HSE06 on r²SCAN geometries predicts that an In atom (bonded to 6 O; 3.61 Å from the defect) at an O vacancy (charge +2; the missing O was bonded to 3 In and 1 Ga; nearest metals In at 2.1 Å, Ga at 2.3 Å, In at 2.5 Å, In at 3.0 Å and Ga at 3.3 Å) in InGaZnO4 in the amorphous state (remark: such values missed their lab check, which had only other elements; a learned potential made the glass; includes a lasting rearrangement of the glass) has a quadrupole coupling C_Q of ¹¹⁵In of 209 MHz. DFT-r2SCAN predicts that an In atom (bonded to 5 O; to 6 O without the defect; 3.49 Å from the defect) at an O vacancy holding two H (charge 0; as two H on metals; the missing O was bonded to 1 In, 1 Ga and 2 Zn; nearest metals Zn at 1.9 Å, Ga at 1.9 Å, Zn at 2.2 Å, In at 2.8 Å and Ga at 3.4 Å) in amorphous InGaZnO_x (In/Ga/Zn molar ratio 3/1/2) (remark: such values missed their lab check, which had only other elements; a learned potential made the glass) has a quadrupole coupling C_Q of ¹¹⁵In of 320 MHz and a field-gradient asymmetry η of 0.20.